Compound & Symmetry & System & Theory & Remark & Result \\
\hline
Y3GaO6 & Cmc21 & +0.8% uniaxial strain along [100] & DFT-PBEsol & - & strain energy per atom 0.505 meV/atom; uniaxial stress σ (positive in tension) 1.760 GPa \\
GaFe$_3$N & Cmcm, #63 & (001) in-plane biaxial strain of +1.5%, no out-of-plane cell relaxation & DFT-HSE06 & doubtful & strain energy per atom 2.734 meV/atom; average in-plane stress (tensile positive) 2.554 GPa \\
YRbS$_2$ & R$\bar{3}$m, #166 & [11$\bar{2}$0], [0001] shear strain component = +2.4% & PET-OMAD-S (machine-learned potential) & - & strain energy per atom 1.296 meV/atom; shear stress τ 0.658 GPa \\
OsTa$_3$ & Pm$\bar{3}$n, #223 & under uniaxial strain of +1.5% in the [110] direction, other dimensions fixed & MACE-MPA-0 (machine-learned potential) & - & strain energy per atom 4.286 meV/atom; uniaxial stress σ (positive in tension) 5.220 GPa \\
zincblende HgSe & F$\bar{4}$3m, #216 & [110], [001] shear strain component = +1.2% & AM05 & - & strain energy per atom 0.262 meV/atom; shear stress τ 0.236 GPa \\
Ta$_2$BaAs$_2$O$_{11}$ & R$\bar{3}$m, #166 & [1$\bar{1}$00], [11$\bar{2}$0] shear strain component = +1.5% & SevenNet-l3i5 (machine-learned potential) & - & strain energy per atom 0.572 meV/atom; shear stress τ 0.752 GPa \\
AuYO$_2$ & P6$_3$/mmc, #194 & +0.5% (0001) biaxial strain & DFT-PBEsol & - & strain energy per atom 0.328 meV/atom; average in-plane stress (tensile positive) 0.858 GPa \\
Ti$_4$CN$_3$ & Cmmm, #65 & -1.6% axial strain in the [010] direction & GFN1-xTB (tight binding) & - & strain energy per atom 2.121 meV/atom; uniaxial stress σ (positive in tension) -4.777 GPa \\